Computed values

We ran DFT-HSE06 on Ca2Tm3As3TeS [Cm, #8] (temperature: 300) and found that its HSE06 BTE lattice thermal conductivity κL in the best-conducting direction at room temperature is 5.88 W/m-K, its average isotopically pure lattice thermal conductivity at room temperature (BTE, HSE06) is 4.17 W/m-K, its fraction of the scattering of heat-carrying phonons arising from four-phonon (4ph) processes in an HSE06 Boltzmann transport calculation at room temperature is 7.0 %, its Λ50 at room temperature (phonon BTE, HSE06) is 53.1 nm, its aa component of the lattice thermal conductivity tensor at room temperature (phonon Boltzmann equation, DFT-HSE06) is 2.96 W/m-K and its HSE06 phonon thermal conductivity in the b direction at room temperature from Boltzmann transport theory is 5.88 W/m-K.
We ran RPBE against the same mixture relaxed again on Ti7Ge2N10 [P-3m1, #164] (compare: mixture) and found that its E_RPBE(compound) − E_RPBE(competing-phase mixture) is 31 meV per atom.
When CsAg2TaTe4 [Ama2] is calculated with DFT-HSE06, the calculated bandgap energy is 2.01 eV.
When Cs4HgCdSn2 [Pmma, #51] is calculated with DFT-HSE06, the calculated bandgap energy is 0.62 eV.
We ran DFT-HSE06 on (NO)(PF6) [Pa-3, #205] and found that its calculated lowest direct bandgap is 4.70 eV.
When Cu2In2Se3S [C2] is calculated with DFT-r2SCAN, the K0 is 64 GPa.
When (C2H6)(CH4)(HCl)2(PClF2) [P1, #1] is calculated with r2SCAN+rVV10, the modulus of elasticity in shear is 2 GPa and the Young's modulus (Y) is 6 GPa.
We ran DFT-HSE06 on GeMoN4 [R3m] and found that its HSE06 hole complexity factor is 3.6, its mh* in the lightest direction (HSE06) is 0.45 mₑ, its largest principal hole effective mass (HSE06) is 0.67 mₑ, its minimum vertical separation between the two highest valence bands near the VBM (HSE06) is 1.27 eV, its assured HSE06 complexity factor for holes is 3.2 and its assured HSE06 hole DOS effective mass is 1.22 mₑ.
We ran DFT-HSE06 on orthorhombic CaHfO3 [Pnma] and found that its calculated lowest direct bandgap is 6.15 eV.
We ran DFT-r2SCAN on the (1 0 1) Cs8Ta6O19 surface [I4/m, #87] and found that its ionization energy is 4.11 eV.
We ran DFT-r2SCAN on CsFe4Te4 [Imm2] and found that its net magnetization is 0.00 μB/atom.
We ran the Bethe-Salpeter equation (on r2SCAN's bands) on Rb7Th2PSe10 [Cm, #8] and found that its BSE binding energy of the lowest singlet exciton is 0.910 eV, its splitting between the lowest singlet and the first non-dark singlet is 0.000 meV and its E(S1) − E(T1) is 253.8 meV.
When Mg3CdTe4 [Pmn21, #31] is calculated with DFT-HSE06, the formation enthalpy is -0.93 eV/atom.
When SrPtAg4 [P-6m2, #187] is calculated with DFT-PBEsol, the modulus of elasticity in shear is 39 GPa and the Young's modulus (Y) is 103 GPa.
We ran DFT-HSE06 on BaNiO3 [P63cm, #185] (temperature: 300) and found that its fraction of the scattering of heat-carrying phonons arising from four-phonon (4ph) processes in an HSE06 Boltzmann transport calculation at room temperature is 7.7 % and its Λ50 at room temperature (phonon BTE, HSE06) is 16.8 nm.
We ran DFT-PBEsol on TaWCr [Imma, #74] and found that its modulus of elasticity in shear is 87 GPa and its Young's modulus (Y) is 234 GPa.
We ran DFT-r2SCAN on GdAl(BO3)2 [Ibam] and found that its ρ_calc is 4.52 g/cc, its ΔE vs. competing phases is 62 meV per atom and its E_coh is 6.79 eV/atom.
We ran DFT-HSE06 on Mg6SeS5 [C2/m, #12] and found that its formation enthalpy is -1.55 eV/atom.
We ran DFT-r2SCAN on BiOF [Pbcm, #57] and found that its high-frequency dielectric constant ε∞ used in the polaron model is 4.50.
When Ti5Ge2Si [I4/mcm, #140] (spin-orbit: if heavy) is calculated with DFT-r2SCAN, the r2SCAN resistivity of a square wire of width 8 nm at room temperature, including any spin-orbit correction is 38.4 uOhm cm.
We ran DFT-r2SCAN on La2Zn6Sn3 [P-62m] and found that its formation enthalpy is -0.41 eV/atom.
When SnO2 [P42/mmc] is calculated with r2SCAN+rVV10, the net magnetization is 0.00 μB/atom.
We ran r2SCAN+D4 on alpha-Zr [P63/mmc, #194] and found that its ρ_calc is 6.47 g/cc, its ΔE vs. competing phases is 13 meV per atom and its electronic density of states at the Fermi level N(EF) is 0.76 per eV per atom. As measured, Zr (P63/mmc) has a density of 6.53 g/cm³ (hcp, 298 K, uncertain).
When AgCuGa2Te2Se2 [C2, #5] is calculated with r2SCAN+rVV10, the ρ_calc is 5.86 g/cc, the ΔE vs. competing phases is 34 meV per atom and the E_coh is 3.37 eV/atom.
We ran DFT-r2SCAN on Be5H2Se4 [I-4, #82] and found that its atomic volume is 14.4 Å3/atom.
When La3Au3Sb4 [I-43d, #220] is calculated with DFT-r2SCAN, the atomic volume is 26.6 Å3/atom.
We ran r2SCAN+rVV10 on Ga3Mo4Se10S [P321, #150] and found that its ρ_calc is 5.87 g/cc, its ΔE vs. competing phases is 22 meV per atom and its E_coh is 4.24 eV/atom.
When argutite (GeO2) (carriers: electrons) is calculated with PBEsol, with HSE06's band energies, the μn from full matrix elements, maximum over axes is 500 cm2/V·s, the basal-plane electron mobility (tetragonal, trigonal or hexagonal crystal) is 360 cm2/V·s, the mobility of electrons along the unique axis c of a uniaxial crystal is 500 cm2/V·s, the weighted electron mobility μ(m*_DOS/me)^(3/2) is 59 cm2/V·s, the electron transport lifetime τtr is 65 fs and the magnitude of the thermoelectric power α for electron doping of 10¹⁸ cm⁻³ within that model is 280 uV/K.
When B5CN4 [Immm, #71] is calculated with DFT-r2SCAN, the atomic volume is 9.6 Å3/atom.
When the (10-11) Sr3LaAgMn2O9 surface [P321, #150] is calculated with r2SCAN+U (remark: may be polar), the E_surf is 1.19 J/m².
When Zn2Ni3O8 [C2/m, #12] is calculated with AMSET without the carriers' screening of phonons (r2SCAN's bands fitted to HSE06's, with spin-orbit coupling), the electron mobility at 900 K (AMSET) is 3 cm2/V·s, the AMSET power factor at 900 K and optimal electron doping is 13.5 μW/(cm K²), the Seebeck coefficient calculated with AMSET at 900 K and an electron concentration of 10¹⁹ cm⁻³ is -584 uV/K, the ZT at optimal n-type doping (T = 900 K, assumed κL) is 0.89, the AMSET electron mobility along the second-best axis at 900 K is 3 cm2/V·s and the electron POP scattering rate at 900 K (undoped crystal) is 244.6 per ps.
We ran DFT-r2SCAN on the (1 0 1) MgNiSi surface [Pnma, #62] (non-spin-polarized) and found that its E_surf is 1.18 J/m².